With HSE, we obtain for Hf5Fe4Zn(101) surface (space group P4/mmm) (d_slab = 12.2 Å) (remark: doubtful: it includes the strain energy of another functional's geometry) a surface energy of 2.86 J/m^2.